Q: What does transition-state theory with Eckart tunneling on PW6B95-D3(BJ)//ωB97X-D3(BJ) give for the gas-phase reaction SiH(CH₃)₃ + HI → SiI(CH₃)₃ + H₂ (remark: the same calculation in ωB97M-V missed its lab check on rates)?
A: The log10 of the rate constant in cm³ molecule⁻¹ s⁻¹ (100 °C, high-pressure limit) is -29.2, the log10 of the rate constant in cm³ molecule⁻¹ s⁻¹ (200 °C, high-pressure limit) is -25.8, the log10 of the rate constant in cm³ molecule⁻¹ s⁻¹ (300 °C, high-pressure limit) is -23.5 and the log10 of the rate constant in cm³ molecule⁻¹ s⁻¹ (400 °C, high-pressure limit) is -21.8.

Task: estimate the transition-state theory with Eckart tunneling on r2SCAN-D4//ωB97X-D3(BJ) result for the gas-phase reaction Ru(dmpd)2 + Si(OH)4 → Ru(OSi(OH)3)(dmpd) + Hdmpd (second reactant: a molecular model of a silanol, in a model with no Si-H; surface modeled: silica; Hdmpd: 2,4-dimethyl-1,3-pentadiene, dmpd: 2,4-dimethylpentadienyl) (remark: not checked against measurements; part of the path wasn't followed, so the barrier may be higher).
Answer: log10 of the rate constant in cm³ molecule⁻¹ s⁻¹ (100 °C, high-pressure limit) -22.1, log10 of the rate constant in cm³ molecule⁻¹ s⁻¹ (200 °C, high-pressure limit) -19.4, log10 of the rate constant in cm³ molecule⁻¹ s⁻¹ (300 °C, high-pressure limit) -18.6 and log10 of the rate constant in cm³ molecule⁻¹ s⁻¹ (400 °C, high-pressure limit) -18.1

Q: What does transition-state theory with Eckart tunneling on PBE0-D3(BJ)//ωB97X-D3(BJ) give for the gas-phase metathesis TaCl₅ + Al(N(CH₃)₂)3 → Ta(N(CH₃)₂)Cl₄ + Al(N(CH₃)₂)2Cl (remark: not checked against measurements; in ωB97M-V at 300 °C it's limited by collisions, so only an upper bound; a lower saddle may exist; overstated, as the saddle lies below the reactants; the pair may be trapped as a complex)?
A: The log10 of the rate constant in cm³ molecule⁻¹ s⁻¹ (100 °C, high-pressure limit) is -9.7, the log10 of the rate constant in cm³ molecule⁻¹ s⁻¹ (200 °C, high-pressure limit) is -9.7, the log10 of the rate constant in cm³ molecule⁻¹ s⁻¹ (300 °C, high-pressure limit) is -10.1 and the log10 of the rate constant in cm³ molecule⁻¹ s⁻¹ (400 °C, high-pressure limit) is -10.8.

Task: estimate the transition-state theory with Eckart tunneling on r2SCAN-D4//ωB97X-D3(BJ) result for the bimolecular oxidative-addition reaction between Co(CO)₃(g) and H₂(g) producing CoH₂(CO)₃(g) (remark: the same calculation in ωB97M-V missed its lab check on rates; a lower saddle may exist; may be far slower at low pressure).
Answer: log10 of the rate constant in cm³ molecule⁻¹ s⁻¹ (100 °C, high-pressure limit) -14.2, log10 of the rate constant in cm³ molecule⁻¹ s⁻¹ (200 °C, high-pressure limit) -13.7, log10 of the rate constant in cm³ molecule⁻¹ s⁻¹ (300 °C, high-pressure limit) -13.3 and log10 of the rate constant in cm³ molecule⁻¹ s⁻¹ (400 °C, high-pressure limit) -13.0

Task: estimate the transition-state theory with Eckart tunneling on ωB97M-V//ωB97X-D3(BJ) result for the gas-phase reaction Ru(C2H5)Cp(CO) + HOSiH2OSiH2OH → RuH(OSiH2OSiH2OH)(C2H5)Cp(CO) (second reactant: a molecular model of a pair of neighbouring silanols; surface modeled: silica) (remark: not checked against measurements; a proton relay through the neighboring OH wasn't searched, and can be far lower).
Answer: log10 of the rate constant in cm³ molecule⁻¹ s⁻¹ (100 °C, high-pressure limit) -27.0, log10 of the rate constant in cm³ molecule⁻¹ s⁻¹ (200 °C, high-pressure limit) -24.9, log10 of the rate constant in cm³ molecule⁻¹ s⁻¹ (300 °C, high-pressure limit) -23.5 and log10 of the rate constant in cm³ molecule⁻¹ s⁻¹ (400 °C, high-pressure limit) -22.5

Task: estimate the transition-state theory with Eckart tunneling on PBE0-D3(BJ)//ωB97X-D3(BJ) result for the gas-phase reaction of WCl₅ with (CH₃)₂NNH₂ to form W(CH₃N(CH₃)NH)Cl₄ by proton transfer and HCl elimination (remark: the same calculation in ωB97M-V missed its lab check on rates; overstated, as the saddle lies below the reactants; strong spin-orbit coupling is left out).
Answer: log10 of the rate constant in cm³ molecule⁻¹ s⁻¹ (100 °C, high-pressure limit) -10.8, log10 of the rate constant in cm³ molecule⁻¹ s⁻¹ (200 °C, high-pressure limit) -11.8, log10 of the rate constant in cm³ molecule⁻¹ s⁻¹ (300 °C, high-pressure limit) -12.4 and log10 of the rate constant in cm³ molecule⁻¹ s⁻¹ (400 °C, high-pressure limit) -12.7

Task: estimate the transition-state theory with Eckart tunneling on PBE0-D3(BJ)//ωB97X-D3(BJ) result for the gas-phase protolysis NbBr5 + HCOOH → Nb(HCOO)Br4 + HBr (remark: the same calculation in ωB97M-V missed its lab check on rates).
Answer: log10 of the rate constant in cm³ molecule⁻¹ s⁻¹ (100 °C, high-pressure limit) -16.0, log10 of the rate constant in cm³ molecule⁻¹ s⁻¹ (200 °C, high-pressure limit) -15.6, log10 of the rate constant in cm³ molecule⁻¹ s⁻¹ (300 °C, high-pressure limit) -15.3 and log10 of the rate constant in cm³ molecule⁻¹ s⁻¹ (400 °C, high-pressure limit) -15.0

Q: What does transition-state theory with Eckart tunneling on PBE0-D3(BJ)//ωB97X-D3(BJ) give for the gas-phase reaction SiCl(CH3)3 + cyclo[OSiH2OSiH2OSiH2OSiH2] → Si(CH3)3(OSiH2OSiH2OSiH2OSiH2Cl) (second reactant: a molecular model of a siloxane ring of four Si; surface modeled: silica) (remark: not checked against measurements)?
A: The log10 of the rate constant in cm³ molecule⁻¹ s⁻¹ (100 °C, high-pressure limit) is -35.9, the log10 of the rate constant in cm³ molecule⁻¹ s⁻¹ (200 °C, high-pressure limit) is -31.7, the log10 of the rate constant in cm³ molecule⁻¹ s⁻¹ (300 °C, high-pressure limit) is -28.9 and the log10 of the rate constant in cm³ molecule⁻¹ s⁻¹ (400 °C, high-pressure limit) is -26.9.

Task: estimate the transition-state theory with Eckart tunneling on r2SCAN-D4//ωB97X-D3(BJ) result for the gas-phase oxidative addition Ru(cod)(CO)2 + H2 → RuH2(cod)(CO)2 (cod: 1,5-cyclooctadiene) (remark: the same calculation in ωB97M-V missed its lab check on rates; in ωB97M-V at 300 °C it's limited by collisions, so only an upper bound; overstated, as the saddle lies below the reactants; may be far slower at low pressure).
Answer: log10 of the rate constant in cm³ molecule⁻¹ s⁻¹ (100 °C, high-pressure limit) -8.8, log10 of the rate constant in cm³ molecule⁻¹ s⁻¹ (200 °C, high-pressure limit) -8.8, log10 of the rate constant in cm³ molecule⁻¹ s⁻¹ (300 °C, high-pressure limit) -8.9 and log10 of the rate constant in cm³ molecule⁻¹ s⁻¹ (400 °C, high-pressure limit) -9.2

Task: estimate the transition-state theory with Eckart tunneling on PW6B95-D3(BJ)//ωB97X-D3(BJ) result for the exchange reaction In(CH₃)₃(g) + BCl₃(g) → In(CH₃)₂Cl(g) + BCl₂CH₃(g) (remark: not checked against measurements).
Answer: log10 of the rate constant in cm³ molecule⁻¹ s⁻¹ (100 °C, high-pressure limit) -18.2, log10 of the rate constant in cm³ molecule⁻¹ s⁻¹ (200 °C, high-pressure limit) -17.6, log10 of the rate constant in cm³ molecule⁻¹ s⁻¹ (300 °C, high-pressure limit) -17.1 and log10 of the rate constant in cm³ molecule⁻¹ s⁻¹ (400 °C, high-pressure limit) -16.7

Task: estimate the transition-state theory with Eckart tunneling on PW6B95-D3(BJ)//ωB97X-D3(BJ) result for the gas-phase reaction RhCl₃ + HCOOH → Rh(HCOO)Cl₂ + HCl (remark: the same calculation in ωB97M-V missed its lab check on rates; a ground state's spin is unsure; needs a change of spin, so may be far slower; overstated, as the saddle lies below the reactants).
Answer: log10 of the rate constant in cm³ molecule⁻¹ s⁻¹ (100 °C, singlet path, high-pressure limit) -13.4, log10 of the rate constant in cm³ molecule⁻¹ s⁻¹ (200 °C, singlet path, high-pressure limit) -13.6, log10 of the rate constant in cm³ molecule⁻¹ s⁻¹ (300 °C, singlet path, high-pressure limit) -13.8 and log10 of the rate constant in cm³ molecule⁻¹ s⁻¹ (400 °C, singlet path, high-pressure limit) -13.8

Task: estimate the transition-state theory with Eckart tunneling on PW6B95-D3(BJ)//ωB97X-D3(BJ) result for the gas-phase ligand exchange Pt(CH3)2(cod) + BH3 → PtH(CH3)(cod) + BH2CH3 (cod: 1,5-cyclooctadiene) (remark: not checked against measurements; overstated, as the saddle lies below the reactants).
Answer: log10 of the rate constant in cm³ molecule⁻¹ s⁻¹ (100 °C, high-pressure limit) -12.0, log10 of the rate constant in cm³ molecule⁻¹ s⁻¹ (200 °C, high-pressure limit) -12.3, log10 of the rate constant in cm³ molecule⁻¹ s⁻¹ (300 °C, high-pressure limit) -12.5 and log10 of the rate constant in cm³ molecule⁻¹ s⁻¹ (400 °C, high-pressure limit) -12.7